1. Sr3Sc4O9 (space group R3), K-for-Sr substitution (K_Sr) (site 3 of 3), 1 out of 6: TM (remark: doubtful: it includes the strain energy of another functional's geometry) ΔE_sub 4.1 eV
2. LaScAl2 (space group Fm-3m), Ti substituting for Sc, 1 in 8: HSE06 hybrid DFT (remark: doubtful: a missing or small moment may come from starting with too little spin, or none) electronic DOS in a window of about ±0.4 eV centered on the Fermi energy 0.432 states/eV per atom
3. Sc4Zn3Si (space group R-3m), neutral Si-on-Zn antisite (next to 8 Sc and 6 Zn), 32-atom cell, from the pure elements: PET-MAD-S 1.6 (machine-learned potential) formation energy E_f -0.6 eV
4. ordered HgS0.4Te0.6 (space group I-4m2): Stillinger-Weber (force field) elastic stiffness constant C44 20.93 GPa, ν (Hill average) 0.352, longitudinal wave speed c_L in a polycrystal 2.984 km s⁻¹, polycrystalline transverse sound velocity 1.426 km s⁻¹, Debye temperature (elastic) 153.7 K
5. NiSi (space group Pmmn), Mo-for-Ni substitution (Mo_Ni), 1 out of 16: MACE-MPA-0 (machine-learned potential) (remark: doubtful) ΔE_sub 1.1 eV
6. A15 Mo3Al (space group Pm-3n), Bi substituting for Al, 1 in 8: rMS-RPBEl (remark: doubtful: it includes the strain energy of another functional's geometry) ΔE_sub 2.6 eV
7. LaCoPdP2 (space group P4/nmm), (110) slab, film 8.2 angstroms in thickness: HSE06 hybrid DFT calculated band gap E_g 0.0 eV
8. RbNaO (space group P4/nmm), neutral Rb vacancy, 24-atom cell: DFT-LDA net spin magnetisation per cell 1 μ_B, largest local magnetic moment (spin contribution) 0.151 μ_B
9. Ru2CoNi2Al5 (space group P4mm), neutral Ni vacancy (V_Ni) (14-fold site), vs. pure elements, 40 atoms/cell: GGA-PBEsol formation energy E_f 1.6 eV
10. Cu2CdSiTe4 (space group Pmn21): r2SCAN meta-GGA cell volume per atom 28 Å³/atom
11. YTi2Ir2 (space group I4/mmm): DFT-LDA electronic DOS in a window of about ±0.2 eV centered on the Fermi energy 0.972 states/eV per atom
12. Mg8AuAl2 (space group Immm), (001) slab, film 21.4 angstroms in thickness: HSE06 hybrid DFT electronic DOS in a window of about ±0.2 eV centered on the Fermi energy 0.328 states/eV per atom
13. CsCuTiSe3 (space group P21/m): r2SCAN meta-GGA cell volume per atom 26 Å³/atom
14. NbWGeSi3 (space group P4mm), neutral W-on-Nb antisite defect (W_Nb), supercell of 24 atoms: r2SCAN meta-GGA mean outward relaxation of the nearest neighbours around the defect -0.022 angstrom, maximum displacement of a host atom from its unrelaxed position 0.029 angstrom
15. FeB-type ZrGe, (001) slab, film 13.4 angstroms in thickness: HSEsol electronic DOS in a window of about ±0.2 eV centered on the Fermi energy 0.405 states/eV per atom
16. Fe3Pb2Ge (space group P-6m2): PBEsol+DMFT calculated band gap E_g 0.0 eV